Computed values

With PBEsol on r2SCAN geometries, we obtain for the recoil ejection of Hf from the surface of reconstructed m-HfO2(001), clean until 2.8 O per nm² were replaced by S (kick along the outward normal to Hf, 4 Hf-O and 2 Hf-S bonds to the surface, 1.16 Å below the highest atom, 1.06 nm² cell at 0 K) (remark: not checked against measurements) an energy to remove a neutral Hf atom to infinity without relaxation of 22.01 eV.
With B2GP-PLYP-D3(BJ)//ωB97X-D3(BJ), we obtain for the gas-phase dissociation Ru(NH2)(hfac)(CO)2 → Ru(hfac)(CO)2 + NH2 (hfac: hexafluoroacetylacetonato) (remark: not checked against measurements) a BDE at 0 K of 2.24 eV.
Calculations on an O atom (bonded to 2 In and 2 Zn; to 2 In and 1 Zn without the defect; 3.63 Å from the defect) at an O vacancy with one H 4.2 Å away (charge -1; as H on metal; the missing O was bonded to 2 In and 2 Zn; the metals nearest to the vacant site are In at 1.6 Å, Zn at 2.0 Å, Zn at 2.5 Å, In at 3.1 Å and Zn at 3.3 Å) in amorphous In-Zn oxide (In:Zn = 1:2) with LAK on r2SCAN geometries (remark: such values missed their lab check; a learned potential made the glass; it may ionize in a larger cell; metals trap two of the electrons, and in HSE06 such forms are almost never as stable as charge +1) yield a ¹⁷O NMR quadrupolar coupling parameter C_Q of -2.75 MHz.
Calculations on Ti5Si3 (pentatitanium trisilicide) (space group P63/mcm) (structure type Mn5Si3, tensile axis ∥ [10-10], other σij = 0) with DFT-r2SCAN yield a true axial stress σt under 15% tensile strain of 25.9 GPa and a true axial stress σt under 17.5% tensile strain of 27.8 GPa.
With r2SCAN+rVV10, we obtain for rocksalt-structured GaN with 12.5% of its cation sites taken by Be and 12.5% by Ti (0 GPa, Ga36Be6Ti6N48 quasirandom supercell, single configuration) (remark: not checked against measurements) an a-axis lattice parameter of 4.209 Å.
With PBEsol on HSE06 geometries, we obtain for a vacancy of P next to interstitial H in zinc-blende GaP (space group F-43m) (charge -1, spin 1/2, about Cs symmetry) a total spin-up minus spin-down population of the Ga atoms of 0.54 electrons, a total spin-up minus spin-down population of the H atoms of 0.08 electrons and a total spin-up minus spin-down population of the P atoms of 0.38 electrons.
With PBEsol on r2SCAN+rVV10 geometries, we obtain for a ferroelectric Pca2_1 HfO2(001) film sandwiched between Ti-terminated TiN(111) electrodes under short-circuit conditions (8 cation planes thick, rock-salt TiN strained to fit the film, abrupt single-domain model, polarization counted from cubic fluorite, with 1/2 F added for each outermost cation at its top interface) (remark: not checked against measurements) a ΦBn(P↑) − ΦBn(P↓), averaged over both interfaces of -0.33 eV and an energy of the up-polarized state relative to the down-polarized state of -0.20 J/m2.
With r2SCAN+rVV10, we obtain for wurtzite Zn0.67Mg0.33O with In on 12.5% of the cation sites and compensating vacancies on 6.25% of the cation sites (stress-free, one quasi-random Zn23Mg16In6O48 cell, lowest unconstrained path found for polarization reversal in 48 formula units) a volume per cation site at the transition state of 23.51 Å³, a lattice parameter ratio c/a of the transition-state structure of 1.376 and a calculated bandgap (at the transition state) of 1.64 eV.
With r2SCAN+rVV10, we obtain for a Mn-on-Sb substitution (Mn_Sb) in BiSbTe3 (space group P2/m) (chemically ordered alloy) a no. of unpaired electrons for defect charge -1 of 5 and a local magnetic moment on the Mn atom in charge state -1, within its PAW sphere of 4.37 μB.
With DFT (LDA), we obtain for substitutional Mn (Ni site) at the (111) twin boundary of NiSi in the MnP structure (solute coverage 0.88 atoms/nm²) a m_Mn, magnetic moment of the Mn solute of 1.60 μB.
Calculations on P on the Mo site at the metastable configuration of the tetragonal MoSi2(110)/α-quartz SiO2(0001) coincidence interface, quartz O-terminated (areal solute density 1/1.59 nm⁻², commensurate 9:7 surface cells, θ = 19°, ε(SiO2) = 4.4%, 4%) with DFT-r2SCAN (remark: this method missed its lab check; an idealized interface, with no sites tried inside the SiO2; the partner has distorted; the clean interface may be only metastable; the host has moments that may be an artifact; the conductor would break within itself first; the fracture surfaces are metastable; the bare oxygen-rich face may have a lower form) yield a change in Griffith work of interfacial separation per solute atom (Rice-Wang, negative if embrittling), solute on the MoSi2 fracture surface of -0.31 eV and a solute-induced change in the work of separation per unit area, with the solute left on the MoSi2 fracture surface of -0.03 J/m2.
Calculations on a C atom (in C2H6Al; bonded to 3 H and Al; one of 2 alike) of the adsorbed product of the step AlMe3 → AlMe2* + Me* on Ge(100)-p(2×2) (clean, buckled dimers) (0.78 nm⁻² coverage) with HSE06 ΔSCF on r2SCAN+rVV10 geometries (remark: its lab check passed, but had no case like this; the product may have lower forms) yield an EB(C 1s) (adsorbate-free surface E_vac = 0, calibrated to one experimental line) of 287.74 eV.